- FeCoPtPd (Pmmm): EAM (force field) (remark: without LO-TO splitting) highest zone-center phonon frequency 254 cm-1
- MgLa2Zn3 (P4/mmm, tetragonal): PBEsol (remark: without LO-TO splitting) highest zone-center phonon frequency 205 cm-1
- WPd2Au (R-3m, rhombohedral): PBEsol (remark: without LO-TO splitting) highest zone-center phonon frequency 206 cm-1
- MgLa2FeO6 (C2/m, monoclinic): PET-OMat-S (machine-learned potential) (remark: without LO-TO splitting) highest zone-center phonon frequency 599 cm-1
- Rb2LiCrI6 (P-3m1, trigonal): PBEsol (remark: without LO-TO splitting) highest zone-center phonon frequency 281 cm-1
- C12H12S4 (P21/c, monoclinic), pressurized to 4 GPa: r2SCAN+D3(BJ) (remark: without LO-TO splitting) highest zone-center phonon frequency 3143 cm-1
- Nb2ZrGeO8 (I-42m, tetragonal): MACE-MPA-0 (machine-learned potential) (remark: without LO-TO splitting) highest zone-center phonon frequency 667 cm-1
- Ti2PtAl3 (P63/mmc, hexagonal): EAM (force field) (remark: doubtful: it relaxed to a cell whose proportions differ from the given one's by over 8%; without LO-TO splitting) highest zone-center phonon frequency 422 cm-1
- Rb6GaBAs4 (C2, monoclinic): PET-MAD-S 1.6+D3(BJ) (machine-learned potential) (remark: without LO-TO splitting) highest zone-center phonon frequency 976 cm-1
- Ni2Co3 (I4/mmm): PET-OMat-S (machine-learned potential) (remark: without LO-TO splitting) highest zone-center phonon frequency 270 cm-1
- Hg2ZnS2Se (I4mm): PBEsol (remark: without LO-TO splitting) highest zone-center phonon frequency 249 cm-1
- Ta3Nb3W4Mo4 (Amm2), Amm2 order with 67% unlike pairs: PET-OMat-S (machine-learned potential) (remark: without LO-TO splitting) highest zone-center phonon frequency 249 cm-1
- Mn5Fe2Ni3 (P4/mmm, tetragonal): MEAM (force field) (remark: without LO-TO splitting) highest zone-center phonon frequency 302 cm-1
- Fe2Pd7 (P-62m): PET-OMat-S (machine-learned potential) (remark: without LO-TO splitting) highest zone-center phonon frequency 223 cm-1
- LaCoIr (Imma, orthorhombic), pressurized to 20 GPa: BLYP (remark: without LO-TO splitting) highest zone-center phonon frequency 256 cm-1
- Fe2CoB2 (P4/mbm, tetragonal): SevenNet-0 (machine-learned potential) (remark: doubtful: it relaxed to a cell whose proportions differ from the given one's by over 8%; without LO-TO splitting) highest zone-center phonon frequency 766 cm-1
- Ni2In3Bi (Fmm2): HSE06 (remark: without LO-TO splitting) highest zone-center phonon frequency 178 cm-1
- Ti7Sn (I4/mmm, tetragonal): r²SCAN (remark: doubtful; without LO-TO splitting) highest zone-center phonon frequency 249 cm-1
- Na2AgAsS4 (I-4, tetragonal): PET-MAD-S 1.6 (machine-learned potential) (remark: without LO-TO splitting) highest zone-center phonon frequency 393 cm-1
- LuWO4 (Cmmm, orthorhombic): PBEsol (remark: without LO-TO splitting) highest zone-center phonon frequency 790 cm-1
- Li2AlBSe4 (I-4, tetragonal): r²SCAN (remark: without LO-TO splitting) highest zone-center phonon frequency 559 cm-1
- TaZn3 (P-6m2, hexagonal): r²SCAN (remark: without LO-TO splitting) highest zone-center phonon frequency 222 cm-1
- C10H10O4Te2 (P-1): rVV10 (remark: without LO-TO splitting) highest zone-center phonon frequency 3093 cm-1
- NaPbMnH6 (F-43m, cubic): WC (remark: without LO-TO splitting) highest zone-center phonon frequency 1660 cm-1